Simulation summary

formula; space group; system; functional; remark; surface energy [J/m²]
CdGaAl₃Sb₄Se; R3m, rhombohedral; (112̄6) face; r2SCAN+rVV10; -; 0.8
PrPt3B; P4mm; (111) surface; r²SCAN; -; 1.3
Th₃Ni₃Sb₄; I4̄3d, cubic; (110) face, another cut, no spin; r2SCAN+rVV10; may be polar; 1.7
ZrTe₃; P2₁/m, monoclinic; (001) face; r2SCAN+D4; -; 0.1